crystal & symmetry & case & theory & result \\
\hline
CaBi2Pb & P4/mmm & - & DFT-PBEsol & volume 29 Å³/atom \\
ZrPb3O5 & #140 & at 3 GPa & DFT-PBEsol & lattice constant a 6.802 Å; lattice constant c 11.98 Å; density 9.503 g/cm³; mean distance to the nearest neighbour 2.183 Å; shortest distance from Zr to its first shell of neighbours 1.947 Å; longest distance from Zr to its first shell of neighbours 1.947 Å \\